Task: estimate the DFT (PBEsol) result for GaOsNbBe (F4̄3m).
Answer: Poisson's ratio (Hill average) 0.420

Task: estimate the PET-OMAD-S (machine-learned potential) result for InY₃N (Pm3̄m).
Answer: Poisson's ratio (Hill average) 0.204, longitudinal speed of sound in a polycrystal 5.333 km/s, transverse speed of sound in a polycrystal 3.252 km/s and elastic Debye temperature 384.2 K

Q: What does HSE06 hybrid DFT give for MgHfRuPt (F-43m)?
A: The Poisson's ratio (Hill average) is 0.265, the longitudinal speed of sound in a polycrystal is 4.956 km/s, the transverse speed of sound in a polycrystal is 2.804 km/s and the elastic Debye temperature is 367.7 K.

Task: estimate the DFT-LDA result for W₅Ta₃ (Im3̄m).
Answer: Poisson's ratio (Hill average) 0.322, longitudinal speed of sound in a polycrystal 4.848 km/s, transverse speed of sound in a polycrystal 2.485 km/s and elastic Debye temperature 329.5 K